Computed values

When BaNi2Ga9 (space group P6/mmm) is calculated with r2SCAN, the magnitude of e²qQ/h at the Ni site is 5.23 MHz and the highest Ni NQR frequency is 2.61 MHz.

When PbGe(BO$_3$)$_2$ (space group R$\bar{3}$, #148) is calculated with r2SCAN, the magnitude of e²qQ/h at the O site is 5.18 MHz and the highest O NQR frequency is 1.37 MHz.

When Ca$_2$Pd$_2$Pt (space group C2/c, #15) is calculated with r2SCAN, the magnitude of e²qQ/h at the Pd site is 182 MHz and the highest Pd NQR frequency is 53.1 MHz.

When (C$_4$H$_4$N$_2$)(C$_2$I$_2$F$_4$) (space group P$\bar{1}$, #2) is calculated with r²SCAN+rVV10, the magnitude of e²qQ/h at the I site is 2085 MHz and the highest I NQR frequency is 625 MHz.

When La$_2$Pt$_3$CuSn$_4$ (space group P$\bar{4}$m2, #115) is calculated with r2SCAN, the magnitude of e²qQ/h at the Cu site is 5.02 MHz and the highest Cu NQR frequency is 2.51 MHz.

When Rb$_2$LiPuCl$_6$ (space group Fm$\bar{3}$m, #225) is calculated with r²SCAN+U, the magnitude of e²qQ/h at the Li site is 0.014 MHz, the highest Li NQR frequency is 0.007 MHz, the chlorine electric field gradient (V$_{zz}$) is 3.63 ×10²¹ V/m², the quadrupole asymmetry parameter for chlorine is 0.05, the magnitude of e²qQ/h at the Cl site is 7.16 MHz and the highest Cl NQR frequency is 3.58 MHz.

We ran r2SCAN on ZrNiZn2 (space group Pmmn) and found that its magnitude of e²qQ/h at the Ni site is 2.82 MHz, its highest Ni NQR frequency is 1.42 MHz, its zinc electric field gradient (V$_{zz}$) is 4.18 ×10²¹ V/m², its quadrupole asymmetry parameter for zinc is 0.17, its magnitude of e²qQ/h at the Zn site is 12.3 MHz and its highest Zn NQR frequency is 3.68 MHz.

When C$_{32}$H$_{24}$N$_2$O$_2$ (space group P$\bar{1}$, #2) is calculated with r²SCAN+rVV10, the magnitude of e²qQ/h at the N site is 3.72 MHz and the highest N NQR frequency is 2.92 MHz.